Computed values

Within r2SCAN+U+rVV10, monoclinic MoBr2F [C2/c] is found to have a magnetic moment of 0.00 Bohr magnetons per atom.